formula  functional  remark  Eth (thermochemical, 0 K) [eV]
Sn⁺ + I + 2e⁻ channel of gas-phase SnI electron ionization  PBE0-D3(BJ)//ωB97X-D3(BJ)  not checked against measurements  9.99